Simulation summary

| Crystal | Case | Functional | Remark | Result |
|---|---|---|---|---|
| amorphous Ga-Zn oxide (Ga:Zn = 5:1) | O atom (bonded to 3 Ga; 3.26 Å from the defect) at an O vacancy (charge +2; the missing O was bonded to 2 Ga and 1 Zn; nearest metals Ga at 1.8 Å, Zn at 2.4 Å, Ga at 2.5 Å, Ga at 3.2 Å and Ga at 3.5 Å) | LAK on r2SCAN geometries | such values missed their lab check; a learned potential made the glass | ¹⁷O C_Q 4.91 MHz |
| In-Ga-Zn oxide (amorphous, 3:2:1 metal atomic ratio) | O atom (bonded to 2 In and 1 Ga; 3.27 Å from the defect) at an O vacancy holding two H (charge 0; as two H on metals; the missing O was bonded to 2 In and 1 Ga; nearest metals Ga at 2.0 Å, In at 2.0 Å, In at 2.2 Å, Ga at 3.2 Å and Ga at 3.4 Å) | r²SCAN | such values missed their lab check; a learned potential made the glass | ¹⁷O C_Q 5.70 MHz; EFG tensor asymmetry 0.25 |
| gallium zinc oxide (amorphous, 2 Ga per 1 Zn) | O atom (bonded to 3 Ga at 1.83 to 1.91 Å), defect-free, quenched sample 7 | r²SCAN | such values missed their lab check; a learned potential made the glass | ¹⁷O C_Q 5.75 MHz; EFG tensor asymmetry 0.22 |
| In-Ga-Zn oxide (amorphous, 2:3:1 metal atomic ratio) | O atom (bonded to 1 In and 2 Ga; 2.60 Å from the defect) at interstitial H (charge -1; as H on metal; nearest metals In at 1.7 Å, In at 3.0 Å, Ga at 3.1 Å, Ga at 3.3 Å and Ga at 3.6 Å) | HSE06 on r2SCAN geometries | such values missed their lab check; a learned potential made the glass; usually not the lowest form at this charge | ¹⁷O C_Q 5.45 MHz |